First-principles data

Task: estimate the r2SCAN result for Ca2Pd3Si2 in C2/m, No. 12.
Answer: elastic constant (C46) 3.2 GPa